DFT results

According to DFT-PBEsol, ZrPN3 (space group Amm2) (on the lattice of TiPN3) has a calculated lowest direct band-gap energy E_dir of 0.960 eV.
At the DFT-PBE level, β-pearl ash shows a calculated lowest direct band-gap energy E_dir of 3.809 eV.